Calculated properties

## GaSe (dopant: Cd, doping density: 10^17.23/cm³, growth: 900 °C at anion share 1)
Our DFT code (r2SCAN) results
log10 p (cm^-3): 16.91
acceptor ionization energy: 0.124 eV
log₁₀(compensating charge density/cm⁻³): 14.05
supersaturation in energy terms: -0.249 eV

## CuI with 20% CuBr, doped with 10^16.5 cm⁻³ Li, grown at 350 °C with anion share 1
VASP (PBEsol with hybrid band edges) results
log10 p (cm^-3): 19.19
log₁₀(compensating charge density/cm⁻³): 18.25

## GaSb (dopant: Zn, doping density: 10^19/cm³, growth: 700 °C at anion share 1)
VASP (PBEsol with hybrid band edges) results
log10 p (cm^-3): 19.00
acceptor ionization energy: 0.0107 eV
supersaturation in energy terms: -0.748 eV

## crystal of WSe2 with niobium doping of 10^19.6 per cm³, thermally annealed at 425 °C following 900 °C growth at anion share 0.3 under hydrogen at 10^−3.5 bar
VASP (PBEsol with hybrid band edges) results
log10 p (cm^-3): 18.76
log₁₀ solid solubility (cm⁻³): 20.69
supersaturation in energy terms: -0.624 eV

## CuI (dopant: Li, doping density: 10^18.5/cm³, growth: 350 °C at anion share 1)
VASP (PBEsol with hybrid band edges) results
log10 p (cm^-3): 19.48
acceptor ionization energy: 0.150 eV
log₁₀(compensating charge density/cm⁻³): 17.88
log₁₀ solid solubility (cm⁻³): 21.44
supersaturation in energy terms: -0.363 eV

## GaSb incorporating 45% GaAs and 10^17.8 zinc atoms per cm³, grown at 700 °C with anion share 0.7 under a hydrogen pressure of 10^−1 bar and subsequently heat-treated at 450 °C
VASP (PBEsol with hybrid band edges) results
log10 p (cm^-3): 17.75
log₁₀(compensating charge density/cm⁻³): 14.96
supersaturation in energy terms: -1.01 eV

## crystal of SnS with sodium doping of 10^15.6 per cm³, thermally annealed at 250 °C following 300 °C growth at anion share 1 under hydrogen at 10^0 bar
VASP (PBEsol with hybrid band edges) results
remark: hydrogen from H2 or its compound with the anion, whichever gives it the lower chemical potential
log10 p (cm^-3): 18.29
acceptor ionization energy: 0.00140 eV
log₁₀ solid solubility (cm⁻³): 19.70
supersaturation in energy terms: -0.646 eV

## (Sb, Cl)-codoped CdTe (10^20.2 and 10^17 cm⁻³, respectively) grown at 400 °C, an anion share of 0.3 and a hydrogen partial pressure of 10^0 bar
VASP (PBEsol) results
log10 p (cm^-3): 19.98
log₁₀(compensating charge density/cm⁻³): 19.49
supersaturation in energy terms: 0.725 eV

## WS2, doped with 10^19.5 cm⁻³ Ta, grown at 900 °C with anion share 0.75
HSE06 defect energies in mass action results
log10 p (cm^-3): 18.26
supersaturation in energy terms: -0.736 eV

## SnSe, doped with 10^19.8 cm⁻³ Na, grown at 700 °C with anion share 1 and 10^−3 bar of hydrogen
VASP (PBEsol) results
log10 p (cm^-3): 20.50
acceptor ionization energy: 0.00147 eV
supersaturation in energy terms: -0.371 eV

## GaAs, doped with 10^18.45 cm⁻³ Zn, grown at 600 °C with anion share 0.6 and 10^−1 bar of hydrogen, annealed at 550 °C
Our DFT code (r2SCAN) results
log10 p (cm^-3): 18.45
supersaturation in energy terms: -0.757 eV

## SnS-based alloy (SnSe fraction: 10%, dopant: Na, doping level: 10^20.05/cm³, growth temp.: 400 °C, anion share: 0.85)
VASP (PBEsol) results
log10 p (cm^-3): 20.05
acceptor ionization energy: 0.00140 eV
log₁₀(compensating charge density/cm⁻³): 13.74
log₁₀ solid solubility (cm⁻³): 20.28
supersaturation in energy terms: -0.0878 eV

## gallium-doped Si–8% Ge alloy grown at 800 °C with a dopant concentration of 10^20.11 cm⁻³
Our DFT code (r2SCAN) results
log10 p (cm^-3): 20.11

## 4H-SiC, doped with 10^19.5 cm⁻³ Al, grown at 2175 °C with anion share 1
VASP (PBEsol) results
log10 p (cm^-3): 18.75
log₁₀ solid solubility (cm⁻³): 20.68
supersaturation in energy terms: -1.02 eV

## Zn- and S-doped GaAs (N_Zn = 10^20.7 cm⁻³, N_S = 10^17.3 cm⁻³, T_growth = 1000 °C, anion share = 0.5)
Our DFT code (r2SCAN) results
log10 p (cm^-3): 20.70
log₁₀ solid solubility (cm⁻³): 20.75

## GaAs incorporating 50% GaP and 10^17.45 zinc atoms per cm³, grown at 550 °C with anion share 0.45 under a hydrogen pressure of 10^−1 bar and subsequently heat-treated at 550 °C
HSE (33% exact exchange) defect energies in mass action results
log10 p (cm^-3): 17.40
supersaturation in energy terms: -0.397 eV